Crystal  System  Theory  Remark  net growth per cycle of ruthenium at a deposition temperature of 100 °C [atoms/nm²]  net growth per cycle of ruthenium at a deposition temperature of 200 °C [atoms/nm²]  net growth per cycle of ruthenium at a deposition temperature of 300 °C [atoms/nm²]  net growth per cycle of ruthenium at a deposition temperature of 400 °C [atoms/nm²]
Ru growth on Ru(0001) by thermal ALD with sequential exposures to Ru(CH2CHCH2)2(1,5-COD) and NH3  doses: 10 Pa for 2 s then 100 Pa for 10 s, with 5 s purges, cod: 1,5-cyclooctadiene  a mean-field microkinetic model on RPBE//rev-vdW-DF2 (worse than guessing on published processes)  this model missed its lab check; the model has no sink for the precursor's carbon, so any that stays limits growth; no growth of Ru; that may be false, as this functional puts deposition too far uphill  0.00  0.00  0.00  0.00